Ca2SiS4 [Pnma] by r²SCAN => crystallographic density D_x 2.27 g/cm^3, energy relative to competing phases -40 meV/atom, cohesive energy 4.72 eV/atom